First-principles data

crystal	symmetry	system	functional	remark	result	measured
PdSrH6	R-3m, rhombohedral	-	DFT (r2SCAN)	-	total (electronic + ionic) dielectric constant 12.6	-
Al2CaO4	P2_1/m, monoclinic	ε_[100] = +2.4%, uniaxial	DFT (r2SCAN)	-	longest O–X distance (X = first-shell neighbor) 2.024 angstrom; ⟨ε_⊥⟩ -0.391 %	-
MoSr2H2	Fmmm, orthorhombic	-	DFT-PBEsol	-	mean density of states in a window of roughly ±0.4 eV centred on E_F 0.657 states/eV per atom; spin polarisation in the vicinity of the Fermi level -62.28 %; highest Γ-point phonon frequency of the simulation cell 992.0 1/cm	-
CuSiO3	Pmma, orthorhombic	biaxial ε_∥ = -0.5%, (001) plane	r2SCAN+D3(BJ)	not the ground state	longest O–X distance (X = first-shell neighbor) 1.658 angstrom; relative change in the (001) interplanar spacing 0.639 %	-
InAlBi2	P-4m2	-	revTPSS	-	atomic volume 35.4 Å^3/atom	-
AgCaSb	P6_3mc, hexagonal	-	hybrid DFT (HSE06)	-	computed lowest direct band-gap energy E_dir 1.093 eV	-
ZnNiGe	Pmmm, orthorhombic	-	SevenNet-0 (machine-learned potential)	-	frequency of the lowest Γ-point optical mode (negative values denote imaginary frequencies) 47.97 1/cm	-
scheelite VLuO4	-	biaxial ε_∥ = +1%, (110) plane	DFT (r2SCAN)	-	frequency of the lowest Γ-point optical mode (negative values denote imaginary frequencies) 108.8 1/cm; ε_∞ (isotropic average) 4.810; direction-averaged n(0) 2.193	-
SrSiO3	Pm-3m	-	DFT (r2SCAN)	-	total (electronic + ionic) dielectric constant 20.5	SrSiO3 (C2/c): static permittivity = 7 (approximate value)
CaCs2Cl4	I4/mmm, tetragonal	-	r2SCAN+D4	-	computed lowest direct band-gap energy E_dir 5.936 eV	-
AlAgMg4	I422, tetragonal	-	PET-OMAD-S (machine-learned potential)	-	G_Hill 18.67 GPa; aggregate Young's modulus Y (VRH) 49.84 GPa; C11 62.93 GPa; C12 48.27 GPa; C13 34.21 GPa; C33 96.37 GPa	-
Rb2FCl	R-3m, rhombohedral	at the lattice parameters of Cs2FCl	M06-2X	-	computed lowest direct band-gap energy E_dir 7.608 eV	-
GaRh7	Fm-3m, cubic	ε_[001] = +2.4%, uniaxial	DFT-PBEsol	-	frequency of the lowest Γ-point optical mode (negative values denote imaginary frequencies) 108.3 1/cm	-
SrZnCuGe2	I-4m2	-	DFT-PBEsol	-	computed energy gap 0.00 eV	-
Hf4AsGeN2	P-6m2, hexagonal	-	MACE-MPA-0 (machine-learned potential)	-	bulk elastic modulus 156 GPa	-
AuSbO2	P2_1/m, monoclinic	-	DFT (r2SCAN)	-	ε_∞ (isotropic average) 6.984; direction-averaged n(0) 2.643	-
Ba3PtN	Pm-3m	-	vdW-DF2	-	bulk elastic modulus 35 GPa	-
Al2GaSc2N5	R3m, rhombohedral	-	r2SCAN+D3(BJ)	-	frequency of the lowest Γ-point optical mode (negative values denote imaginary frequencies) 118.0 1/cm; ε_∞ (isotropic average) 7.260; direction-averaged n(0) 2.695	-
CdZnMg4S6	C2/m, monoclinic	under 5 GPa	DFT (r2SCAN)	-	longest Zn–X distance (X = first-shell neighbor) 2.542 angstrom; volumetric strain -5.273 %	-
Pt5Ta	C2/m, monoclinic	biaxial ε_∥ = +3%, (001) plane	DFT (r2SCAN)	-	frequency of the lowest Γ-point optical mode (negative values denote imaginary frequencies) 82.80 1/cm	-
Zn2TiHf	Fm-3m, cubic	-	rSCAN	-	atomic volume 16.4 Å^3/atom	-
ScGdO2	R-3m, rhombohedral	-	hybrid DFT (HSE06)	-	maximum atom-resolved spin moment 6.890 μ_B	-
Sr2YAgS4	P2/m	-	DFT-PBEsol	doubtful	ε_∞ (isotropic average) 6.377; direction-averaged n(0) 2.525	-
MoVS2Se2	P3m1	at 1 GPa	HSE06+D3(BJ)	doubtful	computed energy gap 0.25 eV	-